Calculated properties

Pb substituting for In in In2S3 [R-3c] (1 in 12) was studied in PBE (remark: doubtful), where its net spin magnetisation per cell equals 0.249 Bohr magnetons and its largest single-site spin moment (m<sub>max</sub>) equals 0.032 Bohr magnetons. Cl substituting for O (next to 1 Ti) in TiV2MoO10 [P4] (1 in 20) was studied in PBE (remark: doubtful), where its net spin magnetisation per cell equals 0.099 Bohr magnetons and its largest single-site spin moment (m<sub>max</sub>) equals 0.020 Bohr magnetons.